{"compound": "4H-SiC", "space_group": "P63mc", "system": "vanadium (V, which isn't a vacancy) on Si's site next to interstitial F, 4H polytype, charge -2, spin 1, on the hexagonal site of Si, about Cs symmetry, nucleus: C with 3 Si at 1.83 to 1.84 Å and 1 V at 2.03 Å, 2.03 Å from the atom with the most spin", "method": "r²SCAN on HSE06 geometries", "net spin on the atom (in its Voronoi cell) [electrons]": 0.017}
{"compound": "monoclinic HfO2", "system": "C(O)-W(Hf) associate, charge -1, spin 1/2, on the O site with 4 Hf at a mean 2.20 Å, about C1 symmetry, nucleus: Hf with 7 O at 2.04 to 2.27 Å, 3.43 Å from the atom with the most spin", "method": "PBEsol on HSE06 geometries", "net spin on the atom (in its Voronoi cell) [electrons]": 0.006}